{"compound": "Al3Ca", "space_group": "P6_3/mmc", "system": "(10-10)-oriented surface", "method": "r2SCAN meta-GGA", "work function [eV]": 3.36}
{"compound": "Ga2NbTaZn4", "space_group": "P4/mmm", "system": "(111)-oriented surface", "method": "r2SCAN meta-GGA", "work function [eV]": 4.35}
{"compound": "Pd3B2", "space_group": "R-3c", "system": "(11-26) surface", "method": "r2SCAN meta-GGA", "work function [eV]": 4.73}
{"compound": "Ga3NaP4Sn", "space_group": "P3m1", "system": "(11-20)-oriented surface", "method": "r2SCAN meta-GGA", "work function [eV]": 4.61}
{"compound": "Co3Ge2Mn3P", "space_group": "P-62m", "system": "(10-10)-oriented surface", "method": "r2SCAN meta-GGA", "work function [eV]": 4.31}
{"compound": "PrB2C2", "space_group": "P4/mbm", "system": "(101) surface", "method": "r2SCAN meta-GGA", "work function [eV]": 2.38}
{"compound": "Dy2YPbB", "space_group": "P4/mmm", "system": "(101) surface", "method": "r2SCAN meta-GGA", "work function [eV]": 2.31}
{"compound": "BiRu2Y5", "space_group": "I4/mcm", "system": "(001)-oriented surface", "method": "r²SCAN+rVV10", "work function [eV]": 3.77}